Simulation summary

According to LDA, LiTiPdTl (#216) (using the LiTiPdAl cell parameters) has a theoretical band-gap energy of 0.73 eV.
According to HSE06@PBE, double perovskite Ba<sub>2</sub>ZnMoO<sub>6</sub> has a theoretical band-gap energy of 4.14 eV.
According to B3LYP, Zn<sub>3</sub>Sb<sub>6</sub>Se<sub>2</sub>S (#8) has a theoretical band-gap energy of 1.10 eV.
At the LDA level, MgLaY (#107) (applied [110]–[001] shear of +1.12%) shows a theoretical band-gap energy of 0.00 eV.
At the LDA level, SrHfO<sub>3</sub> (#161) (using the CaHfO<sub>3</sub> cell parameters) shows a theoretical band-gap energy of 4.17 eV. Experiment gives unstrained SrHfO3 (cubic perovskite, Pm-3m) a band gap of 6.1 eV.
According to r2SCAN, rock-salt BaTe (Fm-3m) (+0.75% biaxial strain in the (001) plane) has a theoretical band-gap energy of 2.00 eV.
According to DSH, MgCdZn<sub>2</sub>Se<sub>4</sub> (#160) has a theoretical band-gap energy of 2.72 eV.
According to HSE06, HfGeO<sub>4</sub> (#141) has a theoretical band-gap energy of 6.23 eV.